First-principles data

Compound & Functional & Remark & Thermochemical threshold Eth(0 K) [eV] \\
\hline
gas-phase dissociative ionization e⁻ + AlMe2(OSiH3) → AlMe2⁺ + SiH3O + 2 e⁻ & CCSD(T)//ωB97X-D3(BJ) & not checked against measurements & 12.18 \\